Calculated properties

Within RPBE, bcc Mo Σ17 (1 -5 5)/(-7 -1 1) asymmetric grain boundary (61.9°) with interstitial O (MLFF-screened site, rank 26 out of 60 counting from the most stable, areal solute concentration 0.71 atoms/nm²) (remark: not checked against measurements) is found to have a segregation energy vs. lowest-energy bulk site in Mo (E_seg < 0: bound) of -1.68 eV.